DFT results

Q: What does scalar-relativistic ωB97M-V give for an isolated pair of neutral Hf and Bi atoms (lowest electronic state found, relative to the separate atoms) (remark: not checked against measurements; lacks spin-orbit coupling, which matters here)?
A: The interaction energy (1.2 Å apart) is 148.6 eV, the interaction energy (1.3 Å apart) is 99.10 eV, the interaction energy (1.4 Å apart) is 66.61 eV, the interaction energy (1.5 Å apart) is 44.56 eV, the interaction energy (1.6 Å apart) is 29.76 eV and the interaction energy (1.8 Å apart) is 12.41 eV.

Q: What does optB88-vdW//rev-vdW-DF2 give for Ir(CH3C(O)CC(CH3)O)(acac)2 adsorbed on Ir(211) (acac: acetylacetonate) (remark: the same calculation in rev-vdW-DF2 missed its lab check)?
A: The formation energy (against Ir(s), CH4(g), H2O(g) and H2(g)) is 12.60 eV.